Simulation summary

Task: estimate the HSE06 + SOC result for electron transport in cubic MgZn3S4 in P-43m.
Answer: Seebeck coefficient at 900 K (doping 1e+18 per cm³) -443 μV/K, Seebeck coefficient at 900 K (doping 1e+19 per cm³) -250 μV/K and Seebeck coefficient at 900 K (doping 1e+20 per cm³) -94 μV/K

Task: estimate the r2SCAN + SOC result for electron transport in monoclinic SbAsTe3 in C2/m (remark: The undoped crystal's own electrons and holes change the coefficient by 10 μV/K or more up to 10¹⁸ per cm³ at 300 K, up to 10¹⁹ at 600 K and up to 10²⁰ at 900 K, and the second set's often at heavier doping and lower temperature too. Those values hang on the gap, and on giving electrons and holes the same relaxation time. r2SCAN usually makes a gap too narrow. HSE06 gives these bands a gap of 0.35 eV).
Answer: Seebeck coefficient at 900 K (doping 1e+18 per cm³) -68 μV/K, Seebeck coefficient at 900 K (doping 1e+19 per cm³) -97 μV/K, Seebeck coefficient at 900 K (doping 1e+20 per cm³) -186 μV/K and Seebeck coefficient at 900 K (doping 1e+21 per cm³) -82 μV/K

Task: estimate the r2SCAN + SOC result for holes in Ca3Al2P4 in C2/c.
Answer: Seebeck coefficient at 900 K (doping 1e+18 per cm³) 566 μV/K, Seebeck coefficient at 900 K (doping 1e+19 per cm³) 370 μV/K, Seebeck coefficient at 900 K (doping 1e+20 per cm³) 187 μV/K and Seebeck coefficient at 900 K (doping 1e+21 per cm³) 71 μV/K

Task: estimate the HSE06 + SOC result for holes in Y2Te4O11 in C2/c.
Answer: Seebeck coefficient at 900 K (doping 1e+18 per cm³) 776 μV/K, Seebeck coefficient at 900 K (doping 1e+19 per cm³) 578 μV/K, Seebeck coefficient at 900 K (doping 1e+20 per cm³) 380 μV/K and Seebeck coefficient at 900 K (doping 1e+21 per cm³) 186 μV/K